First-principles data

* Li₄Pd₃Ga [R3̄m]: r2SCAN volume 13.5 Å³ per atom
* Ba₃YMg₈(PO₄)₈ [P3̄]: r²SCAN0 volume 13.9 Å³ per atom
* ScSeS [C2/m]: r²SCAN+rVV10 volume 21.2 Å³ per atom
* Li₇TaO₆ [P1]: r2SCAN volume 8.9 Å³ per atom